Simulation summary

* Cr6Ti6Ge5Sb (space group P-62m): r2SCAN volume 15.6 Å³ per atom
* SrCuCrF6 (strontium copper chromium fluoride) (space group I4/mmm): r2SCAN+U volume 14.5 Å³ per atom